First-principles data

Task: estimate the DFT-r2SCAN result for Ir3Te4Se2 (space group #12).
Answer: occupation n_4p per Se atom 4.3 and occupied Se 4p band center relative to the Fermi level -3.92 eV

Q: What does r2SCAN+U shifted to the HSE06 gap give for MgV2O5 (space group Cmcm)?
A: The static refractive index n(0) is 1.90, the high-frequency relative permittivity is 3.63, the n(589 nm) is 1.95, the long-wavelength birefringence is 0.203, the refractive-index anisotropy at 589 nm is 0.212 and the Abbe coefficient is 31.

Q: What does DFT-r2SCAN give for WRb3H7 (space group #42)?
A: The zz component of the W electric-field-gradient tensor in its principal axis system is 19.1 ×10²¹ V/m² and the quadrupole asymmetry parameter for tungsten is 0.09.

Q: What does r2SCAN+U give for Co3(PO4)2·H2O (space group #14)?
A: The m_e* along b is 27 m₀.